With r2SCAN+rVV10, we obtain for As2 Cu4 P2 Ti1 in P3m1 a formation energy per atom of -0.31 eV atom⁻¹.
Calculations on Cu2 Hg2 O5 in P4₂/m with r2SCAN+rVV10 yield a formation energy per atom of -0.43 eV atom⁻¹.
With r2SCAN+rVV10, we obtain for Al2 As4 W1 in P1 a formation energy per atom of -0.13 eV atom⁻¹.
With r2SCAN, we obtain for Cu2 Mo2 O5 in Pmma a formation energy per atom of -1.56 eV atom⁻¹.
Calculations on Al2B3O7(OH) in Fmm2 with r2SCAN yield a formation energy per atom of -2.63 eV atom⁻¹.
With HSE06, we obtain for barium monoferrite in P6₃22 a formation energy per atom of -2.15 eV atom⁻¹.
With r2SCAN+rVV10, we obtain for Bi5 Ru3 in P2₁/m a formation energy per atom of 0.20 eV atom⁻¹.
Calculations on Au1 O6 V3 in C2/m with r2SCAN+U yield a formation energy per atom of -2.18 eV atom⁻¹.
With r2SCAN+rVV10, we obtain for Ag2CuSbO4 in P1 a formation energy per atom of -0.90 eV atom⁻¹.
Calculations on C1 Mg1 in R3̄m with r2SCAN+rVV10 yield a formation energy per atom of 0.05 eV atom⁻¹.
Calculations on ScRuSn2 in Pnma with r2SCAN yield a formation energy per atom of -0.41 eV atom⁻¹.
With r2SCAN+rVV10, we obtain for Cs6 S1 Te2 in I4/mmm a formation energy per atom of -1.23 eV atom⁻¹.
With r2SCAN, we obtain for N3 Sn1 Sr2 Y1 in Pnma a formation energy per atom of -1.00 eV atom⁻¹.
Calculations on Cr3 Ga5 Sr1 in P3m1 with r2SCAN yield a formation energy per atom of -0.27 eV atom⁻¹.
With r2SCAN+rVV10, we obtain for Al1 In1 O5 Sn1 in P6₃mc a formation energy per atom of -2.22 eV atom⁻¹.
Calculations on Pd5Si2F2 in P-1 with r2SCAN yield a formation energy per atom of -1.28 eV atom⁻¹.